formula  space group  case  functional  remark  surface formation energy [J/m^2]
monoclinic CuGa$_{2}$O$_{2}$(AsO$_{4}$)  C2/c, monoclinic  (11$\bar{1}$) facet  r²SCAN  -  0.7
orthorhombic intermetallic Ca$_{2}$Cu$_{2}$Al(110) slab  Immm, orthorhombic  -  r²SCAN  -  0.8
Th2TiO6  C2/c  (11-2) surface  r²SCAN  -  1.0
hexagonal sodium strontium arsenide (NaSrAs)  P$\bar{6}$2m, hexagonal  (10$\bar{1}$0) facet  r²SCAN  -  0.8
tetragonal hafnium germanide (HfGe)  I4$_{1}$/amd, tetragonal  (110) facet  r²SCAN  -  1.1
rhombohedral KNdTeSe(10$\bar{1}$7) slab  R3m, rhombohedral  -  r2SCAN+rVV10  -  0.5
Na2HfO3  C2/m  (10-1) surface  r2SCAN+rVV10  -  1.0
NbNi6Al  P4/mmm  (100) surface, no spin  r²SCAN  -  2.7
SrSbO3  P21/c  (011) surface  r²SCAN  may be polar  0.7
TiAlO3 (2-1-13)  No. 148  -  r²SCAN  -  1.6
tetragonal Zn$_{4}$PS$_{2}$I(103) slab  I$\bar{4}$, tetragonal  -  r²SCAN  -  0.5
monoclinic cesium tungsten sulfide (CsWS$_{3}$)  C2/m, monoclinic  (011) facet  r2SCAN+rVV10  -  0.2
cubic molybdenum oxide (MoO$_{3}$)  I$\bar{4}$3m, cubic  (211) facet  r2SCAN+U  -  0.3
rhombohedral intermetallic Y$_{2}$Ru$_{3}$Ir(10$\bar{1}$1) slab  R$\bar{3}$m, rhombohedral  -  r²SCAN  -  2.0
trigonal BaZr$_{6}$Ta$_{2}$Sb$_{4}$S$_{24}$(2$\bar{1}$$\bar{1}$1) slab  P$\bar{3}$1m, trigonal  -  r²SCAN  -  0.3
Sr11P6O2  P-4m2  (001) surface  r²SCAN  -  0.6
orthorhombic Ba$_{6}$Ti$_{3}$Te$_{2}$O$_{18}$(321) slab  Immm, orthorhombic  -  r²SCAN  -  0.8
Ni4Cu3NdO12 (110)  No. 204  -  r²SCAN  -  1.6
Li2PbO2  P-1  (01-1) surface  r²SCAN  -  0.4
tetragonal Cs$_{2}$Ba$_{4}$CuZn$_{4}$Ge$_{4}$Si$_{25}$(001) slab  I$\bar{4}$, tetragonal  -  r²SCAN  -  0.9
Cs6SnO  R3m  (20-25) surface  r2SCAN+rVV10  -  0.2
monoclinic magnesium molybdenum oxide (Mg$_{2}$MoO$_{5}$)  C2/m, monoclinic  (101) facet  r²SCAN  -  0.5
GaB4As5  I-4m2  (101) surface  r2SCAN+rVV10  may be polar  1.4
tetragonal intermetallic Rh$_{2}$TiAl(112) slab  I4/mmm, tetragonal  -  r²SCAN  -  1.9
La4MgNi  F-43m  (110) surface, no spin  GGA-PBEsol  -  0.9
tetragonal CdZnGe$_{2}$As$_{4}$(110) slab  I$\bar{4}$, tetragonal  -  r²SCAN  -  0.6
orthorhombic GaSiAs(110) slab  Cmc2$_{1}$, orthorhombic  -  r2SCAN+rVV10  -  0.9
hexagonal intermetallic SmCuPb(20$\bar{2}$3) slab  P6$_{3}$mc, hexagonal  -  r²SCAN  -  1.2
cubic NaBaHfSbO$_{6}$(211) slab  F$\bar{4}$3m, cubic  -  r²SCAN  -  1.5
rhombohedral copper aluminum oxide (CuAl$_{3}$O$_{6}$)  R3, rhombohedral  (10$\bar{1}$4) facet  r2SCAN+U  -  1.6
wolframite-type MgMoO4  P2/c  (010) surface  r²SCAN  -  0.6
trigonal barium calcium magnesium nitride (BaCaMg$_{4}$N$_{4}$)  P$\bar{3}$m1, trigonal  (01$\bar{1}$2) facet  r²SCAN  -  0.8